SevenNet-0 (machine-learned potential) run on ZnBe3O3Se (Pm) finished: bulk modulus B0 = 85 GPa
PET-OMAD-S (machine-learned potential) run on PbRbI2Br (P4/mmm), at a pressure of 4 GPa finished: V/N = 39.1 Å3/atom
DFT-PBEsol run on NbTaO5 (Pmn21), +1.5% (010) biaxial strain, out-of-plane dimension fixed finished: strain energy per atom = 9.204 meV atom⁻¹, average in-plane stress (tensile positive) = 7.299 GPa
DFT-PBE run on Zr2TiSe6 (Immm) finished: net magnetization = 0.06 μB/atom
HSE03 run on ferric chloride, isolated sheet finished: calculated minimum direct energy gap = 2.773 eV, highest spin moment of any atom = 4.088 Bohr magnetons
AM05 run on Mo3WN4 (P63mc), at a pressure of 5 GPa finished: DOS near EF (about ±0.4 eV) = 0.390 states/eV per atom
PBEsol+SOC run on tungsten finished: D(EF) = 0.383 states/eV per atom, average Fermi velocity = 8.096 10⁵ m/s
DFT-r2SCAN run on titanium diselenide, isolated sheet, biaxial in-plane strain ε = +1.2% finished: DOS near EF (about ±0.2 eV) = 0.138 states/eV per atom, strain energy per atom = 2.064 meV atom⁻¹, mean in-plane 2D stress (positive = tensile) = 1.012 N/m
PBE+D3(BJ) run on o-hafnium oxide (Pca21) finished: relative energy vs. the P21/c polymorph = 18.53 meV atom⁻¹
EAM (force field) run on Zr5CuPb3 (P63/mcm), -0.5% biaxial strain in the (0001) plane (remark: doubtful: it relaxed to a cell whose proportions differ from the given one's by over 8%) finished: V/N = 26.1 Å3/atom
PET-OMAD-S (machine-learned potential) run on PdPtNb6 (P4/mmm), (110) in-plane biaxial strain of +1% finished: strain energy per atom = 2.288 meV atom⁻¹, average in-plane stress (tensile positive) = 2.198 GPa
DFT-r2SCAN run on WNbS2Se2 (P3m1), (0001) in-plane biaxial strain of +3% finished: DOS near EF (about ±0.2 eV) = 0.482 states/eV per atom
DFT-PBE run on CoTiSi (P-62m) finished: V/N = 13.0 Å3/atom
DFT-PBE run on ZrCu (Cm), +1.5% (001) biaxial strain, out-of-plane dimension fixed finished: mean nearest-neighbor separation = 2.684 Å, shortest center-to-vertex distance in the Zr coordination polyhedron = 2.729 Å, longest Zr–neighbour distance in the first coordination sphere = 3.357 Å
PET-OMat-S (machine-learned potential) run on InY4N5 (R-3m) finished: bulk modulus B0 = 154 GPa
DFT-PBEsol run on nickeline (NiAs) (P63/mmc), on the lattice of MnAs finished: mean nearest-neighbor separation = 2.465 Å, average Ni-site bond length (8 nearest neighbors) = 2.519 Å
DFT-r2SCAN run on KFeSi3O8 (P-1) finished: net magnetization = 0.00 μB/atom
DFT-PBE run on Ga3PAs2 (P3m1) finished: C33 = 140.8 GPa, C44 = 39.11 GPa, polycrystalline Poisson's ratio ν (Hill average) = 0.227, HV (empirical estimate) = 6.646 GPa, longitudinal sound velocity vl (polycrystalline) = 5.126 km/s, isotropic aggregate VS = 3.045 km/s
DFT-PBEsol run on germanium carbide, isolated sheet, uniaxial strain εxx = -0.8%, x ∥ shortest lattice vector finished: strain energy per atom = 1.446 meV atom⁻¹, uniaxial stress (tension positive) = -1.173 N/m
DFT-PBEsol run on GeZr2O6 (C222) finished: D_calc = 2.914 g/cm³, mean nearest-neighbor separation = 1.836 Å, lattice constant a = 6.063 Å, b-axis lattice constant = 10.10 Å, c = 6.532 Å, average Zr-site bond length (4 nearest neighbors) = 1.951 Å
PW91 run on SnTi2O6 (C222) (remark: doubtful: it includes the strain energy of another functional's geometry) finished: heat of formation = -2.46 eV atom⁻¹
GLLB-SC run on SnGeSSe (Pm), +3% biaxial strain in the (001) plane (remark: doubtful) finished: average electron effective mass = 0.38 m0
LAK run on alpha-silicon nitride (remark: doubtful: differences from other cells or methods may come from unequal k-meshes, smearings or other settings) finished: average electron effective mass = 0.57 m0; vs measured: Si3N4 (amorphous): electron mass = 0.5 m_e (film, approximate value)
SevenNet-l3i5 (machine-learned potential) run on Zn2CaO3 (C2) finished: heat of formation = -1.87 eV atom⁻¹